[vdW-DF3-opt1] PdV2S2Se4 (space group C2/m) (remark: doubtful: it includes the strain energy of another functional's geometry): formation energy from the elements = -0.67 eV/atom
[SOGGA11] CdSnSeTe (space group Amm2) (remark: doubtful: it includes the strain energy of another functional's geometry): formation energy from the elements = -0.31 eV/atom
[r2SCAN meta-GGA] B2Al5As4Sb3 (space group R3m): formation energy from the elements = -0.11 eV/atom
[SevenNet-0+D3(BJ) (machine-learned potential)] Cs2BaZn2Te4 (space group C2/m): formation energy from the elements = -1.00 eV/atom
[DFT-LDA] In3BP3As (space group P3m1): formation energy from the elements = 0.08 eV/atom
[r²SCAN+rVV10] Y2AsPO6 (space group R3m) (remark: doubtful: it includes the strain energy of another functional's geometry): formation energy from the elements = -2.78 eV/atom
[TM] C18H12F4 (space group P-1) (remark: doubtful: it includes the strain energy of another functional's geometry): formation energy from the elements = -0.24 eV/atom
[LAK] WTiSiC3 (space group P3m1): formation energy from the elements = 0.09 eV/atom
[DFT (PBEsol)] GdNi2P2 (space group I4/mmm): formation energy from the elements = -1.13 eV/atom
[PET-OMat-S (machine-learned potential)] Ta3Si5C8 (space group P3m1): formation energy from the elements = 0.01 eV/atom
[PET-OMat-S (machine-learned potential)] Zn2SnGeS6 (space group R3) (remark: doubtful: it includes the strain energy of another functional's geometry): formation energy from the elements = -0.37 eV/atom
[HSE06 hybrid DFT] Zr2NbMn2 (space group Immm): formation energy from the elements = 0.72 eV/atom